Simulation summary

[r2SCAN meta-GGA] orthorhombic aluminum phosphate (AlPO4) (space group Cmcm): a = 5.101 Å, lattice parameter b = 7.561 Å, lattice parameter c = 5.981 Å, ρ = 3.511 g cm⁻³, mean nearest-neighbour distance = 1.575 Å; vs experiment: AlPO4 (trigonal, P3121): density 2.56 g/cm³ (single crystal, 298 K)
[r2SCAN+rVV10] tetragonal GeMoCSn (space group P-4m2): calculated energy gap = 0.00 eV